Calculated properties

| Compound | Symmetry | Method | Formation energy [eV atom⁻¹] |
|---|---|---|---|
| TaV3Pd4 | I4mm, #107 | r²SCAN | -0.23 |